Calculated properties

Calculations on Cu2CdSnS3Se (Cc) with GGA-PBEsol yield a density of states within about 0.4 eV of the Fermi level of 0.325 states/eV per atom and an energy relative to the Cm order with 67% unlike pairs of 69.42 meV/atom.
With TM, we obtain for orthorhombic Mn2Ir5Rh5 (Pmmm) a density of states within about 0.4 eV of the Fermi level of 1.010 states/eV per atom, a spin polarisation near the Fermi level of 25.01 % and a largest spin moment on one atom of 2.892 μB.
With GGA-PBEsol, we obtain for SrCa2Cu9 (R-3m) (-3% biaxial strain in the (0001) plane, other dimensions held) a density of states within about 0.4 eV of the Fermi level of 0.444 states/eV per atom, an energy relative to the unstrained cell of 17.85 meV/atom and a mean in-plane stress, positive in tension of -5.879 GPa.
With rev-vdW-DF2, we obtain for orthorhombic TaPtTe5 (Cmcm) ((010) biaxial strain, ε = +1.5%) a density of states within about 0.4 eV of the Fermi level of 0.325 states/eV per atom, an energy relative to the unstrained cell of 5.682 meV/atom and a mean in-plane stress, positive in tension of 2.022 GPa.
Calculations on cubic NbS2 (Pa-3) with r2SCAN meta-GGA yield a density of states within about 0.4 eV of the Fermi level of 0.895 states/eV per atom.
With HSE06 hybrid DFT, we obtain for orthorhombic InBSbAs (Pmm2) a density of states within about 0.4 eV of the Fermi level of 0.096 states/eV per atom.
Calculations on Sc3FeSe6 (R-3) with PBEsol+SOC yield a density of states within about 0.4 eV of the Fermi level of 0.548 states/eV per atom, a largest spin moment on one atom of 3.410 μB and a largest orbital moment on one atom, in size of 0.131 μB.
With r2SCAN meta-GGA, we obtain for rhombohedral Ta4Cr3C7 (R3) (moments aligned in the same direction) a density of states within about 0.4 eV of the Fermi level of 0.258 states/eV per atom, a spin polarisation near the Fermi level of 8.56 % and a largest spin moment on one atom of 2.599 μB.